Simulation summary

Calculations on AuS<sub>3</sub>O<sub>9</sub>F<sub>3</sub> [P2<sub>1</sub>/c, monoclinic] with G0W0@r2SCAN yield a computed smallest vertical QP gap minus fundamental QP gap (G₀W₀ without e–h interaction) of 0.00 eV.

With G0W0@r2SCAN, we obtain for ZnBe3Se4 [I-42m] a computed smallest vertical QP gap minus fundamental QP gap (G₀W₀ without e–h interaction) of 0.00 eV.

Calculations on CaGeSe2 [Pm] with G0W0@r2SCAN yield a computed smallest vertical QP gap minus fundamental QP gap (G₀W₀ without e–h interaction) of 0.00 eV.

With G0W0@r2SCAN, we obtain for Si<sub>3</sub>O<sub>6</sub>I [C2/m, monoclinic] a computed smallest vertical QP gap minus fundamental QP gap (G₀W₀ without e–h interaction) of 0.10 eV.

With G0W0@r2SCAN, we obtain for K2Hf3O6(O2) [C2/m] a computed smallest vertical QP gap minus fundamental QP gap (G₀W₀ without e–h interaction) of 0.00 eV.

Calculations on rock-salt barium oxide with G0W0@r2SCAN yield a computed smallest vertical QP gap minus fundamental QP gap (G₀W₀ without e–h interaction) of 0.00 eV.